First-principles data

Ag2AmBr8 (space group C2/m) | r2SCAN+rVV10 | effective mass of electrons: 8.70 m₀
rhombohedral Sr3YCoO6 (space group R-3c, #167) | r2SCAN+U | Pugh's ductility index (B/G): 1.66 | P-wave velocity VP: 6.29 km/s | transverse sound velocity: 3.64 km/s | vm: 4.04 km/s | θ_Debye: 503 K | minimum lattice thermal conductivity: 1.3 W m-1 K-1